Simulation summary

crystal  case  method  remark  result
beta-silicon nitride  Al_Si-Si_N complex, on the N site with 3 Si neighbours at a mean 1.74 Å, net spin 0 μB at charge 0 and 1 μB at charge -1, in a metastable form at charge 0  HSE06  one charge is never the lowest (negative U); the pair isn't bound at some charges; such energies were too low in their lab check  vertical emission energy if radiative (electron capture at charge 0) 1.27 eV; vertical photoionization energy (electron release from charge -1) 3.92 eV; vertical emission energy if radiative (hole capture at charge -1) 1.85 eV; vertical photoionization energy (hole release from charge 0) 4.50 eV
V_O–H pair near the amorphous HfO2/1L MoS2 heterointerface  1.1 Å into the amorphous HfO2 from interface 1  HISS  one site in one model; the defect moves or rebonds away from this site; a lower structure may be missing; the passivant doesn't stay bonded at the defect; includes a wider rearrangement of the stack; not checked against measurements  binding energy (positive if bound) relative to a free H atom (charge +2 before and after) -1.88 eV; binding energy (positive if bound) relative to a free H atom (Fermi level at the VBM of monolayer MoS2) 4.72 eV; binding energy (positive if bound) relative to a free H atom (Fermi level at mid-gap of monolayer MoS2) 3.64 eV; binding energy (positive if bound) relative to a free H atom (Fermi level at the CBM of monolayer MoS2) 2.57 eV